Within HSE06@PBE, CsKH₆SnO₆ in R3 ((0001) biaxial strain, ε_∥ = +3%, ε_⊥ = 0) is found to have a calculated band gap of 5.3 eV.